Relaxed structures from a DFT study of these cases:
- Mo(CO)6 adsorbed on a full inhibitor layer of CF3COOH (bound by CF3COOH → C2O2F3* + ½ H2; 5.6 per nm²) on bare TiN(100)
- the reaction Mo(CO)6 → Mo(CO)5* + CO* at a full inhibitor layer of CF3COOH (bound by CF3COOH → C2O2F3* + ½ H2; 5.6 per nm²) on bare TiN(100)
- the reaction [C2F3O2]* + Mo(CO)6 → [C2F3O2]Mo(CO)5* + CO at a full inhibitor layer of CF3COOH (bound by CF3COOH → C2O2F3* + ½ H2; 5.6 per nm²) on bare TiN(100)
- Mo(CO)6 adsorbed on a full inhibitor layer of CF3COOH (bound by CF3COOH → C2O2F3* + ½ H2; 5.6 per nm²), less one molecule per cell, on bare TiN(100)
- the reaction Mo(CO)6 → Mo(CO)5* + CO* at a full inhibitor layer of CF3COOH (bound by CF3COOH → C2O2F3* + ½ H2; 5.6 per nm²), less one molecule per cell, on bare TiN(100)
- the reaction [C2F3O2]* + Mo(CO)6 → [C2F3O2]Mo(CO)5* + CO at a full inhibitor layer of CF3COOH (bound by CF3COOH → C2O2F3* + ½ H2; 5.6 per nm²), less one molecule per cell, on bare TiN(100)

They can include metastable forms and reference structures, such as a clean host or a free molecule. Learned potentials proposed many of the starting structures, and made any amorphous part.

A slab (C24F27MoN80O24Ti80), relaxed in r2SCAN+rVV10 with the first 80 atoms held:
236
Lattice="13.3585 0 0 0 13.3585 0 0 0 30" pbc="T T F"
N 0 0 6
N 6.679 0 6
Ti 4.676 0.668 6
Ti 11.355 0.668 6
N 2.672 1.336 6
N 9.351 1.336 6
Ti 0.668 2.004 6
Ti 7.347 2.004 6
N 5.343 2.672 6
N 12.023 2.672 6
Ti 3.34 3.34 6
Ti 10.019 3.34 6
N 1.336 4.008 6
N 8.015 4.008 6
Ti 6.011 4.676 6
Ti 12.691 4.676 6
N 4.008 5.343 6
N 10.687 5.343 6
Ti 2.004 6.011 6
Ti 8.683 6.011 6
N 0 6.679 6
N 6.679 6.679 6
Ti 4.676 7.347 6
Ti 11.355 7.347 6
N 2.672 8.015 6
N 9.351 8.015 6
Ti 0.668 8.683 6
Ti 7.347 8.683 6
N 5.343 9.351 6
N 12.023 9.351 6
Ti 3.34 10.019 6
Ti 10.019 10.019 6
N 1.336 10.687 6
N 8.015 10.687 6
Ti 6.011 11.355 6
Ti 12.691 11.355 6
N 4.008 12.023 6
N 10.687 12.023 6
Ti 2.004 12.691 6
Ti 8.683 12.691 6
Ti 0 0 8.112
Ti 6.679 0 8.112
N 4.676 0.668 8.112
N 11.355 0.668 8.112
Ti 2.672 1.336 8.112
Ti 9.351 1.336 8.112
N 0.668 2.004 8.112
N 7.347 2.004 8.112
Ti 5.343 2.672 8.112
Ti 12.023 2.672 8.112
N 3.34 3.34 8.112
N 10.019 3.34 8.112
Ti 1.336 4.008 8.112
Ti 8.015 4.008 8.112
N 6.011 4.676 8.112
N 12.691 4.676 8.112
Ti 4.008 5.343 8.112
Ti 10.687 5.343 8.112
N 2.004 6.011 8.112
N 8.683 6.011 8.112
Ti 0 6.679 8.112
Ti 6.679 6.679 8.112
N 4.676 7.347 8.112
N 11.355 7.347 8.112
Ti 2.672 8.015 8.112
Ti 9.351 8.015 8.112
N 0.668 8.683 8.112
N 7.347 8.683 8.112
Ti 5.343 9.351 8.112
Ti 12.023 9.351 8.112
N 3.34 10.019 8.112
N 10.019 10.019 8.112
Ti 1.336 10.687 8.112
Ti 8.015 10.687 8.112
N 6.011 11.355 8.112
N 12.691 11.355 8.112
Ti 4.008 12.023 8.112
Ti 10.687 12.023 8.112
N 2.004 12.691 8.112
N 8.683 12.691 8.112
N 13.357 0.002 10.232
Ti 4.681 0.665 10.208
Ti 11.347 0.667 10.223
N 2.672 1.339 10.236
Ti 0.665 2.012 10.22
Ti 7.354 2.003 10.212
N 5.345 2.675 10.232
Ti 10.035 3.343 10.232
Ti 3.336 3.35 10.221
Ti 6.016 4.688 10.23
Ti 8.679 6.01 10.232
N 0.003 6.675 10.218
Ti 4.664 7.34 10.245
Ti 11.365 7.342 10.236
Ti 0.668 8.666 10.235
Ti 7.341 8.685 10.234
N 12.02 9.35 10.246
Ti 3.348 10.014 10.231
Ti 10.005 10.016 10.225
N 1.338 10.683 10.231
Ti 6.007 11.35 10.228
Ti 12.687 11.354 10.205
Ti 2.006 12.689 10.204
Ti 8.689 12.689 10.224
N 6.682 13.355 10.244
N 9.353 1.338 10.254
N 12.027 2.672 10.268
N 1.335 4.015 10.266
N 8.02 4.007 10.261
Ti 12.695 4.685 10.271
N 4.007 5.344 10.278
N 10.689 5.344 10.263
Ti 2.001 6.019 10.286
N 6.676 6.684 10.27
N 2.67 8.014 10.28
N 9.348 8.014 10.254
N 5.342 9.347 10.263
N 8.011 10.689 10.266
N 4.007 12.022 10.259
N 10.686 12.019 10.257
Ti 6.679 0.006 12.342
N 11.336 0.649 12.291
N 4.692 0.675 12.275
Ti 2.666 1.339 12.323
N 0.689 2.001 12.28
N 7.334 1.991 12.273
Ti 5.345 2.651 12.311
N 3.33 3.325 12.283
N 10.048 3.346 12.3
Ti 1.341 4.007 12.34
N 6.042 4.682 12.3
N 8.659 6.001 12.303
Ti 13.354 6.689 12.327
N 4.65 7.335 12.319
N 11.351 7.367 12.283
N 0.653 8.701 12.288
N 7.363 8.699 12.304
Ti 12.02 9.361 12.339
N 3.358 10.038 12.307
N 9.994 10.012 12.302
Ti 1.329 10.692 12.317
N 5.985 11.35 12.298
N 12.707 11.363 12.268
N 1.986 12.686 12.263
N 8.706 12.701 12.297
Ti 0.007 13.345 12.317
Ti 9.351 1.332 12.361
Ti 12.046 2.657 12.395
Ti 8.011 4.001 12.369
N 12.684 4.655 12.38
Ti 4.011 5.322 12.41
Ti 10.69 5.34 12.371
N 2.026 6.01 12.406
Ti 6.677 6.687 12.393
Ti 2.656 8.032 12.411
Ti 9.358 8.016 12.36
Ti 5.335 9.354 12.378
Ti 8.009 10.703 12.386
Ti 3.995 12.043 12.376
Ti 10.694 12.012 12.369
O 13.253 0.186 14.319
O 2.789 1.098 14.326
O 5.274 2.849 14.299
O 1.45 10.518 14.325
O 6.803 13.105 14.34
O 9.215 1.659 14.381
O 12.281 2.215 14.438
O 8.22 3.682 14.409
O 10.519 5.681 14.396
O 6.554 7.059 14.437
O 9.521 7.705 14.392
O 5.52 9.06 14.392
O 11.902 9.639 14.364
O 7.81 11.091 14.44
O 10.892 11.656 14.413
O 3.796 12.444 14.437
O 4.336 4.89 14.473
C 13.301 6.745 14.486
O 2.43 8.492 14.48
O 1.399 3.902 14.613
C 3.317 0.131 14.931
C 12.784 1.177 14.928
C 8.815 2.711 14.937
C 4.934 3.884 14.921
C 10.007 6.69 14.941
C 1.947 9.551 14.948
C 11.398 10.636 14.939
C 7.27 12.104 14.942
C 6.12 8.113 14.962
O 13.332 6.67 15.625
C 1.292 4.301 15.707
C 9.244 2.857 16.416
F 10.537 3.23 16.387
C 5.336 3.854 16.413
C 3.437 0.352 16.46
C 12.857 1.064 16.469
C 9.938 6.66 16.482
C 6.472 8.367 16.451
F 7.734 8.834 16.457
C 1.944 9.731 16.484
C 11.358 10.565 16.482
C 7.047 12.17 16.472
F 4.672 0.792 16.715
F 6.172 2.849 16.656
O 3.773 6.866 16.749
F 5.781 11.798 16.707
F 0.27 0.046 16.833
F 5.924 4.986 16.767
F 8.711 6.301 16.849
F 1.273 10.82 16.837
F 7.209 0.057 16.91
F 2.587 1.294 16.87
C 2.786 6.322 16.938
F 12.136 9.581 16.935
F 3.188 9.815 16.941
F 10.102 10.344 16.866
F 11.64 0.891 16.979
F 0.015 2.181 16.986
F 10.809 5.782 16.981
F 10.212 7.845 17.008
F 5.681 9.285 16.985
F 11.763 11.703 17.031
F 9.147 1.712 17.076
F 8.563 3.786 17.066
F 1.35 8.677 17.068
F 4.243 3.679 17.167
F 6.423 7.289 17.211
F 7.855 11.378 17.156
F 3.219 12.601 17.151
Mo 1.038 5.376 17.376
C 12.737 4.449 18.186
C 1.973 4.148 18.573
O 11.94 3.934 18.816
C 0.751 6.74 18.914
O 2.468 3.412 19.302
O 0.607 7.474 19.771

A slab (C24F27MoN80O24Ti80), relaxed in r2SCAN+rVV10 with the first 80 atoms held:
236
Lattice="13.3585 0 0 0 13.3585 0 0 0 30" pbc="T T F"
N 0 0 6
N 6.679 0 6
Ti 4.676 0.668 6
Ti 11.355 0.668 6
N 2.672 1.336 6
N 9.351 1.336 6
Ti 0.668 2.004 6
Ti 7.347 2.004 6
N 5.343 2.672 6
N 12.023 2.672 6
Ti 3.34 3.34 6
Ti 10.019 3.34 6
N 1.336 4.008 6
N 8.015 4.008 6
Ti 6.011 4.676 6
Ti 12.691 4.676 6
N 4.008 5.343 6
N 10.687 5.343 6
Ti 2.004 6.011 6
Ti 8.683 6.011 6
N 0 6.679 6
N 6.679 6.679 6
Ti 4.676 7.347 6
Ti 11.355 7.347 6
N 2.672 8.015 6
N 9.351 8.015 6
Ti 0.668 8.683 6
Ti 7.347 8.683 6
N 5.343 9.351 6
N 12.023 9.351 6
Ti 3.34 10.019 6
Ti 10.019 10.019 6
N 1.336 10.687 6
N 8.015 10.687 6
Ti 6.011 11.355 6
Ti 12.691 11.355 6
N 4.008 12.023 6
N 10.687 12.023 6
Ti 2.004 12.691 6
Ti 8.683 12.691 6
Ti 0 0 8.112
Ti 6.679 0 8.112
N 4.676 0.668 8.112
N 11.355 0.668 8.112
Ti 2.672 1.336 8.112
Ti 9.351 1.336 8.112
N 0.668 2.004 8.112
N 7.347 2.004 8.112
Ti 5.343 2.672 8.112
Ti 12.023 2.672 8.112
N 3.34 3.34 8.112
N 10.019 3.34 8.112
Ti 1.336 4.008 8.112
Ti 8.015 4.008 8.112
N 6.011 4.676 8.112
N 12.691 4.676 8.112
Ti 4.008 5.343 8.112
Ti 10.687 5.343 8.112
N 2.004 6.011 8.112
N 8.683 6.011 8.112
Ti 0 6.679 8.112
Ti 6.679 6.679 8.112
N 4.676 7.347 8.112
N 11.355 7.347 8.112
Ti 2.672 8.015 8.112
Ti 9.351 8.015 8.112
N 0.668 8.683 8.112
N 7.347 8.683 8.112
Ti 5.343 9.351 8.112
Ti 12.023 9.351 8.112
N 3.34 10.019 8.112
N 10.019 10.019 8.112
Ti 1.336 10.687 8.112
Ti 8.015 10.687 8.112
N 6.011 11.355 8.112
N 12.691 11.355 8.112
Ti 4.008 12.023 8.112
Ti 10.687 12.023 8.112
N 2.004 12.691 8.112
N 8.683 12.691 8.112
N 13.356 0.001 10.234
Ti 4.677 0.668 10.207
Ti 11.348 0.671 10.224
Ti 0.67 2.009 10.229
Ti 7.352 2.005 10.209
N 5.343 2.675 10.233
Ti 3.334 3.344 10.228
Ti 10.037 3.343 10.231
Ti 6.012 4.688 10.225
Ti 8.681 6.015 10.229
N 0.002 6.674 10.217
Ti 4.664 7.339 10.24
Ti 11.366 7.345 10.244
Ti 0.662 8.666 10.241
Ti 7.346 8.685 10.233
Ti 3.344 10.009 10.221
Ti 10.007 10.015 10.229
N 1.336 10.682 10.233
Ti 6.011 11.347 10.217
Ti 12.687 11.352 10.208
N 4.007 12.02 10.242
Ti 2.003 12.691 10.205
Ti 8.689 12.694 10.223
N 6.681 13.356 10.239
N 2.672 1.336 10.253
N 9.352 1.341 10.258
N 12.029 2.672 10.273
N 1.336 4.012 10.268
N 8.019 4.01 10.251
Ti 12.697 4.683 10.274
N 4.004 5.342 10.276
N 10.691 5.344 10.263
Ti 2 6.017 10.287
N 6.676 6.685 10.268
N 2.667 8.012 10.278
N 9.35 8.015 10.259
N 5.343 9.345 10.255
N 12.019 9.351 10.258
N 8.014 10.69 10.266
N 10.685 12.021 10.252
Ti 6.671 0.007 12.33
N 4.693 0.672 12.274
N 11.333 0.656 12.293
N 0.695 1.994 12.294
N 7.33 1.993 12.265
Ti 5.342 2.653 12.316
N 3.332 3.317 12.291
N 10.046 3.347 12.301
Ti 1.346 3.998 12.342
Ti 8.001 4.015 12.345
N 6.039 4.686 12.293
N 8.659 6.005 12.299
Ti 13.353 6.692 12.328
N 4.651 7.334 12.316
N 11.35 7.369 12.294
N 0.651 8.702 12.298
N 7.365 8.703 12.303
N 3.358 10.031 12.293
N 9.993 10.014 12.305
Ti 1.329 10.687 12.321
N 5.989 11.346 12.282
N 12.706 11.363 12.271
Ti 4.003 12.02 12.338
N 1.989 12.682 12.266
N 8.701 12.71 12.293
Ti 0.01 13.343 12.32
Ti 2.679 1.316 12.362
Ti 9.343 1.347 12.37
Ti 12.047 2.651 12.405
N 12.685 4.652 12.382
Ti 4.012 5.326 12.407
Ti 10.688 5.332 12.37
N 2.028 6.007 12.403
Ti 6.676 6.694 12.39
Ti 2.661 8.03 12.406
Ti 9.361 8.009 12.374
Ti 5.335 9.354 12.364
Ti 12.014 9.376 12.368
Ti 8.005 10.704 12.386
Ti 10.687 12.029 12.355
O 13.25 0.17 14.318
O 5.292 2.873 14.309
O 1.475 10.507 14.334
O 6.795 13.131 14.332
O 2.879 0.983 14.409
O 9.186 1.726 14.407
O 8.17 3.738 14.36
O 10.544 5.656 14.397
O 6.569 7.097 14.434
O 9.546 7.679 14.419
O 5.517 9.088 14.371
O 11.867 9.714 14.412
O 7.852 11.145 14.433
O 10.858 11.729 14.377
O 3.879 12.321 14.359
O 12.288 2.2 14.462
O 4.347 4.912 14.464
C 13.351 6.721 14.479
O 2.465 8.484 14.474
O 1.445 3.876 14.591
C 12.788 1.156 14.94
C 8.783 2.798 14.921
C 4.971 3.922 14.915
C 6.146 8.162 14.945
C 1.998 9.548 14.947
C 11.35 10.727 14.947
C 7.391 12.2 14.929
C 3.452 13.352 14.93
C 10.09 6.686 14.954
O 0.074 6.615 15.614
C 1.377 4.281 15.686
F 10.544 3.258 16.331
F 7.793 8.995 16.331
C 9.221 3.058 16.379
C 5.457 3.972 16.383
C 6.555 8.48 16.404
C 7.658 12.48 16.429
C 3.707 0.079 16.456
C 12.923 1.031 16.48
C 10.298 6.768 16.487
C 2.035 9.722 16.484
C 11.251 10.726 16.492
F 8.958 12.774 16.549
F 6.278 2.957 16.647
F 6.102 5.107 16.608
F 4.446 1.162 16.709
F 6.952 0.166 16.85
O 3.866 6.851 16.795
F 11.091 7.812 16.757
F 10.08 10.178 16.84
F 1.588 10.919 16.843
F 0.091 13.221 16.811
F 0.395 1.994 16.919
F 8.656 4.153 16.879
F 5.753 9.389 16.943
F 4.355 12.36 16.893
F 10.913 5.685 16.95
C 2.862 6.329 16.953
F 3.267 9.571 16.951
F 12.245 10.027 17.038
F 11.29 11.954 16.987
F 2.568 0.197 17.132
F 11.756 1.168 17.098
F 9.153 6.913 17.136
F 1.251 8.788 17.054
F 8.97 2.036 17.185
F 4.419 3.895 17.223
F 6.588 7.422 17.197
F 7.385 11.442 17.208
Mo 1.117 5.35 17.348
C 12.858 4.323 18.107
C 2.076 4.138 18.549
O 12.08 3.735 18.697
C 0.75 6.717 18.874
O 2.588 3.407 19.27
O 0.559 7.454 19.719

A slab (C18F27N80O18Ti80), relaxed in r2SCAN+rVV10 with the first 80 atoms held:
223
Lattice="13.3585 0 0 0 13.3585 0 0 0 25" pbc="T T F"
N 0 0 6
N 6.679 0 6
Ti 4.676 0.668 6
Ti 11.355 0.668 6
N 2.672 1.336 6
N 9.351 1.336 6
Ti 0.668 2.004 6
Ti 7.347 2.004 6
N 5.343 2.672 6
N 12.023 2.672 6
Ti 3.34 3.34 6
Ti 10.019 3.34 6
N 1.336 4.008 6
N 8.015 4.008 6
Ti 6.011 4.676 6
Ti 12.691 4.676 6
N 4.008 5.343 6
N 10.687 5.343 6
Ti 2.004 6.011 6
Ti 8.683 6.011 6
N 0 6.679 6
N 6.679 6.679 6
Ti 4.676 7.347 6
Ti 11.355 7.347 6
N 2.672 8.015 6
N 9.351 8.015 6
Ti 0.668 8.683 6
Ti 7.347 8.683 6
N 5.343 9.351 6
N 12.023 9.351 6
Ti 3.34 10.019 6
Ti 10.019 10.019 6
N 1.336 10.687 6
N 8.015 10.687 6
Ti 6.011 11.355 6
Ti 12.691 11.355 6
N 4.008 12.023 6
N 10.687 12.023 6
Ti 2.004 12.691 6
Ti 8.683 12.691 6
Ti 0 0 8.112
Ti 6.679 0 8.112
N 4.676 0.668 8.112
N 11.355 0.668 8.112
Ti 2.672 1.336 8.112
Ti 9.351 1.336 8.112
N 0.668 2.004 8.112
N 7.347 2.004 8.112
Ti 5.343 2.672 8.112
Ti 12.023 2.672 8.112
N 3.34 3.34 8.112
N 10.019 3.34 8.112
Ti 1.336 4.008 8.112
Ti 8.015 4.008 8.112
N 6.011 4.676 8.112
N 12.691 4.676 8.112
Ti 4.008 5.343 8.112
Ti 10.687 5.343 8.112
N 2.004 6.011 8.112
N 8.683 6.011 8.112
Ti 0 6.679 8.112
Ti 6.679 6.679 8.112
N 4.676 7.347 8.112
N 11.355 7.347 8.112
Ti 2.672 8.015 8.112
Ti 9.351 8.015 8.112
N 0.668 8.683 8.112
N 7.347 8.683 8.112
Ti 5.343 9.351 8.112
Ti 12.023 9.351 8.112
N 3.34 10.019 8.112
N 10.019 10.019 8.112
Ti 1.336 10.687 8.112
Ti 8.015 10.687 8.112
N 6.011 11.355 8.112
N 12.691 11.355 8.112
Ti 4.008 12.023 8.112
Ti 10.687 12.023 8.112
N 2.004 12.691 8.112
N 8.683 12.691 8.112
Ti 4.68 0.672 10.228
Ti 11.35 0.673 10.234
Ti 0.671 1.983 10.224
Ti 7.339 2.004 10.23
Ti 3.353 3.325 10.223
Ti 10.023 3.338 10.223
N 1.337 4.006 10.238
Ti 6.007 4.682 10.226
Ti 12.668 4.66 10.222
Ti 2.029 6.023 10.223
Ti 8.685 6.008 10.224
N 0 6.678 10.236
Ti 4.671 7.348 10.222
Ti 11.34 7.358 10.217
Ti 0.668 8.7 10.215
Ti 7.355 8.684 10.229
Ti 3.344 10.011 10.224
Ti 10.013 10.019 10.228
Ti 6.011 11.352 10.223
Ti 12.69 11.364 10.227
N 4.007 12.022 10.248
Ti 2 12.686 10.226
Ti 8.69 12.696 10.232
N 6.681 -0.001 10.257
N 2.674 1.33 10.262
N 9.348 1.339 10.266
N 5.346 2.674 10.263
N 12.025 2.666 10.254
N 8.014 4.007 10.251
N 4.009 5.341 10.25
N 10.684 5.345 10.25
N 6.679 6.682 10.257
N 2.67 8.018 10.253
N 9.348 8.015 10.259
N 5.347 9.348 10.258
N 12.021 9.356 10.25
N 1.337 10.69 10.254
N 8.015 10.69 10.26
N 10.687 12.024 10.263
N 13.355 13.357 10.262
Ti 1.336 4.008 12.221
Ti 0.003 6.673 12.217
N 4.697 0.679 12.299
N 11.331 0.66 12.308
N 0.696 2.014 12.301
N 7.322 1.997 12.302
N 3.313 3.324 12.296
N 10.044 3.354 12.29
N 6.028 4.689 12.301
N 8.665 6.004 12.294
N 4.649 7.336 12.293
N 11.383 7.358 12.288
N 0.643 8.669 12.289
N 7.371 8.694 12.301
N 3.361 10.023 12.298
N 9.998 10.006 12.297
N 5.992 11.34 12.289
N 12.713 11.365 12.298
Ti 4.011 12.007 12.344
N 1.982 12.679 12.298
N 8.706 12.706 12.302
Ti 6.676 0.004 12.364
Ti 13.357 0.01 12.379
Ti 2.682 1.313 12.382
Ti 9.347 1.35 12.386
Ti 5.336 2.691 12.384
Ti 12.032 2.678 12.367
Ti 8.011 4.017 12.353
N 12.704 4.68 12.356
Ti 10.699 5.34 12.357
Ti 3.997 5.353 12.356
N 1.99 6.007 12.357
Ti 6.678 6.678 12.366
Ti 2.659 8.015 12.368
Ti 9.359 8.004 12.374
Ti 5.341 9.34 12.369
Ti 12.024 9.353 12.353
Ti 1.336 10.685 12.361
Ti 8.01 10.687 12.371
Ti 10.691 12.022 12.376
O 3.888 12.279 14.346
O 13.173 0.345 14.424
O 2.88 0.935 14.431
O 9.166 1.726 14.43
O 12.197 2.377 14.376
O 5.116 3.037 14.439
O 8.167 3.745 14.353
O 4.084 5.041 14.363
O 10.579 5.653 14.366
O 6.538 7.006 14.38
O 9.566 7.665 14.415
O 2.465 8.333 14.391
O 5.535 9.025 14.402
O 11.877 9.651 14.379
O 1.492 10.368 14.395
O 7.864 11.036 14.397
O 10.867 11.666 14.396
O 6.847 13.049 14.381
C 8.676 2.759 14.944
C 4.519 4.016 14.947
C 10.101 6.662 14.943
C 6.093 8.039 14.939
C 1.964 9.344 14.942
C 11.374 10.656 14.94
C 7.407 12.073 14.938
C 3.423 13.282 14.939
C 12.666 1.362 14.952
C 4.154 3.944 16.449
C 12.545 1.408 16.494
C 8.743 2.917 16.482
F 3.024 3.213 16.545
C 10.181 6.614 16.489
C 6.348 8.102 16.462
C 1.899 9.269 16.484
C 11.338 10.633 16.485
C 7.638 12.202 16.46
C 3.588 13.263 16.477
F 7.65 8.359 16.648
F 8.898 12.618 16.641
F 4.456 0.855 16.833
F 11.274 1.149 16.824
F 9.923 3.48 16.782
F 1.059 8.282 16.829
F 12.865 2.626 16.939
F 7.767 3.711 16.914
F 3.902 5.151 16.943
F 11.242 5.908 16.876
F 10.099 10.336 16.884
F 4.053 12.084 16.889
F 9.075 6.029 16.96
F 6.063 6.931 17.034
F 10.27 7.828 17.012
F 3.099 8.983 16.983
F 12.174 9.723 16.974
F 1.475 10.41 17.014
F 11.668 11.824 16.978
F 6.815 13.09 17.004
F 2.429 0.141 17.083
F 13.324 0.519 17.086
F 8.653 1.758 17.115
F 5.643 9.056 17.052
F 7.475 11.037 17.078
F 5.102 3.371 17.174
